Calculations on perovskite potassium tantalate (+0.5% (110) biaxial strain) with PBEsol yield a mean electron mass of 0.39 m_e. Experiment gives unstrained KTaO3 (perovskite, Pm-3m) an electron mass of 0.69 m_e.
With HSE06, we obtain for MnPt2Cd (P4/mmm) an energy of formation of -0.66 eV/atom.